At the r2SCAN level, Sc5HfNi6 (Immm) shows a reflectance (450 nm) of 36 %, a reflectance (550 nm) of 33 %, a reflectance (633 nm) of 36 % and a reflectance (650 nm) of 38 %.

According to r2SCAN+rVV10, Y4GeTe2Se (P2/m) has a reflectance (450 nm) of 28 %, a reflectance (550 nm) of 30 %, a reflectance (633 nm) of 30 % and a reflectance (650 nm) of 30 %.